PBE0 run on potassium vanadium trifluoride [R-3m] finished: formation energy from the elements = -3.1 eV atom⁻¹
DFT-r2SCAN run on ScZrGe2 [Amm2] finished: formation energy from the elements = -0.9 eV atom⁻¹
DFT-PBE run on K2S2O6 [P63mc] finished: formation energy from the elements = -1.6 eV atom⁻¹; vs observed: K2S2O6 (K1_1 type, P321): formation enthalpy = -1736.7 kJ/mol, or -1.8 eV/atom (298 K)
r2SCAN+rVV10 run on indium fluoride [R-3c] finished: formation energy from the elements = -2.8 eV atom⁻¹; vs observed: formation enthalpy = -1189.9 kJ/mol, or -3.0831 eV/atom (298 K)
DFT-r2SCAN run on CuNdOTe [P4/nmm] finished: formation energy from the elements = -2.0 eV atom⁻¹
DFT-r2SCAN run on Ni9ScZr2 [P63/mmc] finished: formation energy from the elements = -0.4 eV atom⁻¹
DFT-r2SCAN run on Gd2Pt [Pnma] finished: formation energy from the elements = -0.9 eV atom⁻¹
HSEsol run on Tl2Cd3Se4 [C222] finished: formation energy from the elements = -0.5 eV atom⁻¹